Calculated properties

1. HfZrSnSe2S4, sheet: optB88-vdW mixing energy relative to isostructural HfZrSnSe6 and HfZrSnS6 sheets -1.502 meV/atom